Calculated properties

Crystal, Method, r(In–H) for the bond formed in the first product [Å], In–H Mayer bond order in the first product (new bond), net atomic charge of In in the first product by Hirshfeld partitioning [e], Interatomic distance R(Al-F) of the newly created bond in the second product [Å], "Al-F Mayer BO (bond formed, product 2)", Hirshfeld charge of the aluminum atom in the second product [e]
gas-phase ligand-exchange reaction InH2F + AlH3 → InH3 + AlH2F, ωB97X-D3(BJ), 1.72, 0.96, 0.45, 1.66, 1.08, 0.61